Simulation summary

tetragonal SrCaZn (space group P4/mmm, no. 123) by DFT-r2SCAN -> resistivity times mean free path along worst axis 20.1 ×10⁻¹⁶ Ω m²
monoclinic RuSi (ruthenium monosilicide) (space group C2/m, no. 12) by DFT-r2SCAN -> resistivity times mean free path along worst axis 13.8 ×10⁻¹⁶ Ω m²
orthorhombic Y4AlS3 (space group Cmmm, no. 65) by DFT-r2SCAN -> resistivity times mean free path along worst axis 29.2 ×10⁻¹⁶ Ω m²
orthorhombic Tb4Zn5Ge6 (space group Cmc21, no. 36) by DFT-r2SCAN -> resistivity times mean free path along worst axis 113 ×10⁻¹⁶ Ω m²
NdRh2B2C (space group I4/mmm) by DFT-r2SCAN -> resistivity times mean free path along worst axis 16.2 ×10⁻¹⁶ Ω m²
rhombohedral Ca4Ag2AuZn (space group R-3m, no. 166) by DFT-r2SCAN -> resistivity times mean free path along worst axis 12.1 ×10⁻¹⁶ Ω m²
trigonal CoPt2O6 (space group P-31m, no. 162) by r2SCAN+U -> resistivity times mean free path along worst axis 158 ×10⁻¹⁶ Ω m², spin polarisation of current -98 %
tetragonal Sc5Au4Sn (space group P4/mmm, no. 123) by DFT-r2SCAN -> resistivity times mean free path along worst axis 22.4 ×10⁻¹⁶ Ω m², spin polarisation of current -11 %
tetragonal Mn3RuPt12 (space group P4/mmm, no. 123) by DFT-r2SCAN -> resistivity times mean free path along worst axis 13.0 ×10⁻¹⁶ Ω m², spin polarisation of current 31 %
orthorhombic Ba3CmSe7 (space group Imm2, no. 44) by r2SCAN+rVV10 -> resistivity times mean free path along worst axis 108 ×10⁻¹⁶ Ω m², spin polarisation of current 100 %
Ba2Ag5Ga5 (space group Amm2) by DFT-r2SCAN -> resistivity times mean free path along worst axis 32.7 ×10⁻¹⁶ Ω m²
monoclinic Mg3In4Sn2 (space group C2/c, no. 15) by DFT-r2SCAN -> resistivity times mean free path along worst axis 15.7 ×10⁻¹⁶ Ω m²
Sc2Ru12P7 (space group P-6) by DFT-r2SCAN -> resistivity times mean free path along worst axis 52.8 ×10⁻¹⁶ Ω m²
monoclinic Hf4Zr2In3C3 (space group C2/c, no. 15) by DFT-r2SCAN -> resistivity times mean free path along worst axis 72.5 ×10⁻¹⁶ Ω m²
rhombohedral RbReCl6 (space group R-3, no. 148) by r2SCAN+rVV10 -> resistivity times mean free path along worst axis 158 ×10⁻¹⁶ Ω m², spin polarisation of current 100 %
tetragonal Ag3Te2 (space group P-421m, no. 113) by r2SCAN+rVV10 -> resistivity times mean free path along worst axis 24.3 ×10⁻¹⁶ Ω m²